At the HSE06-D3(BJ)//r2SCAN+rVV10 level, the reaction BH3(g) + H* → BH2* + H2(g) (exchange with a surface group; the two bonds swap partners) at a surface Si atom that is rebonded to a step on hydrogen-covered silicon (001)-2×1 surface containing rebonded SB steps (cell cross-section 4.73 nm² parallel to the surface) (remark: not checked against measurements) shows an E_ads before reaction (negative = bound) of -0.90 eV.
According to ωB97M-V//r2SCAN+rVV10 with a CCSD(T) cluster correction, the reaction O-H* + SiMe2(NMe2)2 → O-SiMe(NMe2)2* + CH4 (first ligand exchange) on α-cristobalite SiO2(101) with 4.9 single silanols per nm² (1.63 nm² cell) (remark: not checked against measurements) has an E_ads before reaction (negative = bound) of -0.96 eV, an energy change on going from the separated reactants to the separated products of -2.02 eV, a pre-desorption reaction energy, from separated reactants to adsorbed products of -2.22 eV and a desorption energy of the gas-phase product of 0.19 eV.